First-principles data

Within r²SCAN molecular dynamics, one impact of a neutral 50 eV Ar atom on Cl-passivated 2×1 Si(100) surface with each dimer atom capped by a single Cl (incident at 30° from the normal, on a line that passes 1.19 Å from Cl 1.9 Å above the top and 1.03 Å from Si 1.2 Å below the top, slab at 0 K, depths below the host's highest atom, negative above it) (remark: one trajectory, not a mean) is found to have a depth coordinate of the projectile at time 0.8 fs of -5.49 Å, a depth coordinate of the projectile at time 5 fs of -4.93 Å, a depth coordinate of the projectile at time 9.2 fs of -4.36 Å, a depth coordinate of the projectile at time 13.5 fs of -3.81 Å, a depth coordinate of the projectile at time 18 fs of -3.28 Å and a depth coordinate of the projectile at time 19 fs of -3.18 Å.